HfTi3Co2Au2 (Cm) (at 5 GPa) was studied in mBEEF, where its density of states within about 0.4 eV of the Fermi level equals 0.754 states/eV per atom. Within HSE06, monoclinic Sc6PBi5 (C2/m) is found to have a density of states within about 0.4 eV of the Fermi level of 0.151 states/eV per atom. rhombohedral scandium zirconium nitride (Sc8ZrN6) (R-3) (P = 4.5 GPa) was studied in r2SCAN+SOC, where its density of states within about 0.4 eV of the Fermi level equals 0.349 states/eV per atom. monoclinic tantalum niobium nitride (TaNb3N4) (C2/c) was studied in PBEsol, where its density of states within about 0.4 eV of the Fermi level equals 0.206 states/eV per atom and its energy relative to the Pmm2 order equals -0.794 meV/atom.